intermetallic Au5Cu3 (P4/mmm, No. 123) by PBEsol → cell volume per atom 14.9 Å^3/atom